Calculated properties

## GaCr4 in I4/m
vdW-DF3-opt1 results
average DOS within approximately ±0.2 eV of the Fermi level: 0.713 states/eV per atom

## Fe4Cr in I4/mmm
DFT-r2SCAN results
remark: doubtful
average DOS within approximately ±0.2 eV of the Fermi level: 0.644 states/eV per atom
electron spin polarization in an energy window around E_F: -16.45 %
largest single-site spin moment (m_max): 2.769 μ_B

## LaB2C2 in I4/mcm
rev-vdW-DF2 results
average DOS within approximately ±0.2 eV of the Fermi level: 0.166 states/eV per atom

## ordered MgZr0.5Ti0.5 in P4mm
DFT-r2SCAN results
average DOS within approximately ±0.2 eV of the Fermi level: 0.575 states/eV per atom
⟨v_F⟩: 3.566 10⁵ m/s
ħω_p (directional average): 3.708 eV
ab-plane unscreened plasma frequency: 4.115 eV
ħω_p,c: 2.718 eV
direction-averaged ρλ: 18.96 10⁻¹⁶ Ω m²